Simulation summary

ZrHfCN in R3m by PBE -> mean density of states in a window of roughly ±0.4 eV centred on EF 0.241 states/eV per atom
MgGa2GeN4 in I-4, neutral Ge-on-Ga antisite (site 1 of 2), 40-site supercell, all Δμ = 0 relative to the elemental phases by PBEsol -> ΔEf 2.0 eV
ScGaBi2O6 in R3 by PBE -> electron effective mass m* 0.63 m_e
(100)-oriented In3P2Sb surface in I-4m2, 8.6 Å slab by PBE (remark: doubtful: it includes the strain energy of another functional's geometry) -> specific surface energy 0.4 J/m²
Au, In substitutional, x_In = 3.7% by WC (remark: doubtful: the k-mesh, or the interpolation on it, may be too coarse) -> mean density of states in a window of roughly ±0.4 eV centred on EF 0.315 states/eV per atom
(100)-oriented Co2NiSi6 surface in I4/mmm, 5.6 Å slab by PBEsol -> specific surface energy 1.9 J/m²
ZrTiN2 in Pmmn, (100) surface, 9.3 Å film by revPBE (remark: doubtful: it includes the strain energy of another functional's geometry) -> specific surface energy 2.4 J/m²
brucite-type H2CdO2, sheet, 4-layer by PBE+D3(BJ) -> ionisation energy 4.3 eV
(100)-oriented CoPdGe surface in P4/nmm, 8.9 Å slab by optB88-vdW -> mean density of states in a window of roughly ±0.2 eV centred on EF 0.993 states/eV per atom, spin polarization around the Fermi energy -47.65 %, highest spin magnetic moment among all atomic sites 1.066 μB
(001)-oriented Rb5H4Cl surface in I4/mmm, 12.4 Å slab by LDA -> calculated minimum direct energy gap 2.542 eV
RuCo3Si4 in R3 by PBE -> highest spin magnetic moment among all atomic sites 0.246 μB
rock-salt HfC in Fm-3m, (001) surface, 7.0 Å film by PBE -> mean density of states in a window of roughly ±0.2 eV centred on EF 0.169 states/eV per atom
SnGeS2Se2 in Pm, sheet, 2-layer by HSE06@PBE -> calculated minimum direct energy gap 0.917 eV
Pt3Au2Cu, (100) film, thickness ≈ 9 Å, indices referred to the ordered cell, Ni substituted for the outermost Au by PBE -> mean nearest-neighbour distance 2.559 Å, vertical distance between the top and bottom atoms 6.648 Å, separation between a replacement atom and the closest atom in the rest of the thin film 2.459 Å
AlGaB10N10As2 in P1 by r2SCAN+D3(BJ) -> mean atomic volume 12 A^3/atom
(311)-oriented antifluorite Li2Te surface in Fm-3m, 11.8 Å slab by r2SCAN+D3(BJ) (remark: doubtful: it includes the strain energy of another functional's geometry) -> specific surface energy 0.7 J/m²
(110)-oriented thortveitite-type Cd2As2O7 surface, 5.6 Å slab by PBE -> ionisation energy 7.4 eV
(0001)-oriented corundum-type In2O3 surface, 4.9 Å slab by AM05 -> CBM depth below vacuum 4.2 eV; vs measured: In2O3 (Ia-3): electron affinity 4.45 eV
B4As3N in P-43m by LDA -> VRH shear modulus G 158.5 GPa, E_VRH 364.9 GPa, ΔE_mix vs. F-43m BAs and F-43m BN 440.8 meV per atom, ν (Hill average) 0.151, Vickers hardness HV from an empirical formula 23.93 GPa, vL (polycrystal) 8.545 km s⁻¹
YGa3N4 in P3m1, Ge-for-N substitution (site 1 of 4), x_Ge = 6.25% by PBEsol -> cell spin magnetic moment 1.06 μB, highest spin magnetic moment among all atomic sites 0.304 μB
rutile VO2 in P42/mnm, (001) surface, 5.7 Å film by PBE -> mean nearest-neighbour distance 1.785 Å, film thickness measured between the outermost atomic centers 4.494 Å, separation of the closest pair of atoms 1.750 Å
PtCu5 in C2/m by PBE -> mean atomic volume 13 A^3/atom
Te5Se in C2, (100) surface, 11.7 Å film by LDA -> ionisation energy 5.2 eV
(100)-oriented costibite CoSbS surface, 7.2 Å slab by PBEsol -> work function 4.8 eV
NaMnO2 in P-1, neutral Na vacancy, 32-site supercell, all Δμ = 0 relative to the elemental phases by PBEsol -> ΔEf 2.0 eV
(110)-oriented Cd3Se2Te surface in Cmc21, 8.7 Å slab by PBEsol -> ionisation energy 5.7 eV
Mg5ZnO6 in Cmmm, (010) surface, 12.7 Å film by PBE+D3(BJ) -> CBM depth below vacuum 1.8 eV
(100)-oriented In2GaSb2As surface in Imm2, 8.8 Å slab by PBE -> ionisation energy 4.6 eV
ScBiSSeTe, neutral Se-on-S antisite (next to 2 Bi and 4 Sc) in a sheet, 20-atom supercell by LDA (remark: doubtful) -> ionisation energy 5.7 eV
ordered CdS0.5Se0.5 in R3m, P-for-Se substitution (site 2 of 2), x_P = 12.5% by HSE06 (remark: doubtful) -> calculated max. energy gap near EF 1.295 eV
Hf6ZrTiN8 in Fm-3m by PBEsol -> mean density of states in a window of roughly ±0.4 eV centred on EF 0.327 states/eV per atom
ecandrewsite (ZnTiO3), (10-11)-oriented surface, 8.4 Å slab by PBEsol -> specific surface energy 1.2 J/m²